α-cristobalite SiO$_{2}$(101) with 4.9 × 10¹⁴ NH$_{2}$ cm⁻², etch step (*O)3Si(NH2) + HF(g) + H2O(g) → (*O)3SiF + H2O(g) + NH3(g) (HF replacing NH2, with H2O as the proton's relay), in-plane cell area of 1.63 nm² by HSE06-D3(BJ)//r2SCAN+rVV10 with a ωB97M-V cluster correction (remark: r2SCAN+rVV10 missed its lab check on barriers; the surface is metastable, as it has a lower form) → activation energy from the adsorbed state 0.84 eV, transition-state energy relative to the separated reactants -0.37 eV, reverse barrier height measured from the adsorbed product state 1.11 eV, overall E$_{a}$ (max. rise from any state to a later one, incl. desorption) 0.84 eV
adatom-reconstructed clean Ge(111)-2×2, reaction GeH3C4H9(g) → GeH2C4H9* + H* (dissociative adsorption; GeH2C4H9 goes to the Ge adatom and H to the Ge rest atom) at an adatom and the nearest rest atom (bare Ge and bare Ge), surface supercell of 1.66 nm² by rev-vdW-DF2//r2SCAN+rVV10 (remark: r2SCAN+rVV10 missed its lab check on barriers) → activation energy from the adsorbed state 0.96 eV, transition-state energy relative to the separated reactants 0.50 eV, reverse reaction barrier 1.44 eV, ΔE‡_overall, largest rise from any state to a subsequent one 0.96 eV